Formula & Symmetry & Theory & V/N [Å³/atom] \\
\hline
Ti2MnIr2ZnAl2 & P-4m2 & r2SCAN & 13.8 \\